[PBE] AuAlSe2 (P3m1) (remark: doubtful): cell volume per atom = 26.6 A^3/atom